Task: estimate the r2SCAN-D4//ωB97X-D3(BJ) result for gaseous ZnH(SH) (name: hydrido(sulfanyl)zinc) (remark: not checked against measurements).
Answer: vertical ionization energy 9.68 eV, adiabatic ionization energy 9.56 eV, adiabatic electron affinity 0.25 eV and anion vertical detachment energy 1.16 eV

Task: estimate the r2SCAN ΔSCF on r2SCAN+rVV10 geometries result for a surface Si atom (bonded to F and 3 O; 1.9 Å below the surface's top heavy atom; one of 4 alike) of SiO2(101) (α-cristobalite, 4.9 F nm⁻²) (remark: its lab check passed, but had no case like this).
Answer: core-level Si 2p3/2 binding energy (from the vacuum level, calibrated to one measured line) 110.06 eV, core-level Si 2p3/2 binding-energy shift (relative to the substrate's own line) 0.28 eV, initial-state part of the Si 2p3/2 shift (relative to the substrate's own line) 0.06 eV and final-state (screening) part of the Si 2p3/2 shift (relative to the substrate's own line) 0.22 eV

Q: What does HSE give for O_C-Ge_C in diamond (carbon) (most stable configuration of each charge state)?
A: The lowest principal value of the elastic dipole (positive if it expands the crystal) (charge -1, Fermi level at the valence band top) is 6.5 eV, the middle principal value of the elastic dipole (positive if it expands the crystal) (charge -1, Fermi level at the valence band top) is 48.3 eV and the highest principal value of the elastic dipole (positive if it expands the crystal) (charge -1, Fermi level at the valence band top) is 67.5 eV.

Q: What does r2SCAN+rVV10 give for Sn(NMe2)4 adsorbed on bare Ru(0001) (coverage 0.99 per nm², intact) (remark: this method missed its lab check; partly dissociated, with a bond stretched by over 18%; at best metastable, as a reacted form is lower in r2SCAN+rVV10)?
A: The adsorption energy (negative if bound) is -4.41 eV.